Calculated properties

LAK run on Mo2SSeTe2 (P3m1), neutral Se-on-Te antisite defect (site 2 of 2), 24-atom cell finished: calculated widest gap near the Fermi level = 0.631 eV, calculated gap between filled and empty levels = 0.631 eV
PBE0 run on Mg2Br3I (P3m1), S substitutional on I, 25% S finished: calculated widest gap near the Fermi level = 4.146 eV, calculated gap between filled and empty levels = 0.000 eV
PBEsol0 run on Al2SeS (P-6m2), under -2.25% of biaxial strain in the (0001) plane finished: calculated widest gap near the Fermi level = 2.716 eV, calculated gap between filled and empty levels = 2.716 eV
PBEsol run on AgInS2 (Pna21), Br substituting for S (site 2 of 2), 1 in 16 finished: calculated widest gap near the Fermi level = 0.321 eV, calculated gap between filled and empty levels = 0.000 eV [lab value: undoped AgInS2 (orthorhombic, Pna21): band gap 1.96 eV (single crystal)]